[rev-vdW-DF2] reaction SiOC(CH3)(CHC(CH3)(O))* → acac* + Si* on Si-terminated CoSi2(111), acac: acetylacetonate: O-Si bond length in the transition state (breaking bond) = 2.43 Å, ν‡ (magnitude of the imaginary frequency, fixed slab) = 80 cm-1, net Bader charge on the adsorbate in the activated complex = -0.48 e, zero-point energy correction to the forward activation energy = -0.04 eV
[rev-vdW-DF2] *Si(CH3)2(OC(CH3)(CHC(CH3)(O))) → *acac + *Si(CH3)2 step on cobalt (0001), acac: acetylacetonate: O-Si bond length in the transition state (breaking bond) = 2.63 Å, ν‡ (magnitude of the imaginary frequency, fixed slab) = 84 cm-1, net Bader charge on the adsorbate in the activated complex = -0.82 e, zero-point energy correction to the forward activation energy = -0.08 eV
[rev-vdW-DF2] SiHOH* → OH* + SiH* on Ru(10-15) (remark: the barrier may be far too high, as the path may not begin at the reactant's lowest pose): O-Si bond length in the transition state (breaking bond) = 2.18 Å, ν‡ (magnitude of the imaginary frequency, fixed slab) = 211 cm-1, net Bader charge on the adsorbate in the activated complex = 0.09 e, zero-point energy correction to the forward activation energy = 0.01 eV
[rev-vdW-DF2] formation of OH* and SiCl* from SiClOH* on (10-11)-oriented hexagonal MoSi2 with a terminating Si layer: O-Si bond length in the transition state (breaking bond) = 2.26 Å, ν‡ (magnitude of the imaginary frequency, fixed slab) = 150 cm-1, net Bader charge on the adsorbate in the activated complex = -0.69 e, zero-point energy correction to the forward activation energy = -0.02 eV
[rev-vdW-DF2] fragmentation of adsorbed SiCl3OCH3 into CH3O and SiCl3 adspecies on Si-terminated NbSi2(10-12) (remark: DFT didn't follow the whole path): O-Si bond length in the transition state (breaking bond) = 1.75 Å, ν‡ (magnitude of the imaginary frequency, fixed slab) = 33 cm-1, net Bader charge on the adsorbate in the activated complex = -0.40 e, zero-point energy correction to the forward activation energy = -0.02 eV
[rev-vdW-DF2] detachment of acac from SiH2 in SiH2OC(CH3)(CHC(CH3)(O))* on Mo(111), with both fragments remaining adsorbed, acac: acetylacetonate (remark: the barrier may be too low, as DFT didn't follow the whole path): O-Si bond length in the transition state (breaking bond) = 2.88 Å, ν‡ (magnitude of the imaginary frequency, fixed slab) = 26 cm-1, net Bader charge on the adsorbate in the activated complex = -1.82 e, zero-point energy correction to the forward activation energy = -0.03 eV
[rev-vdW-DF2] the reaction SiO* → O* + Si* on Si-terminated MnP-type RhSi(011) (axes b < a < c): O-Si bond length in the transition state (breaking bond) = 2.83 Å, ν‡ (magnitude of the imaginary frequency, fixed slab) = 117 cm-1, net Bader charge on the adsorbate in the activated complex = -0.82 e, zero-point energy correction to the forward activation energy = -0.03 eV
[rev-vdW-DF2] the reaction SiHOC(CF3)(CHC(CF3)(O))* → hfac* + SiH* on Rh(211), hfac: hexafluoroacetylacetonate (remark: a lower path, on which other bonds change too, may exist; the saddle is mainly another motion than the bond's breaking): O-Si bond length in the transition state (breaking bond) = 1.77 Å, ν‡ (magnitude of the imaginary frequency, fixed slab) = 35 cm-1, net Bader charge on the adsorbate in the activated complex = -0.46 e, zero-point energy correction to the forward activation energy = -0.09 eV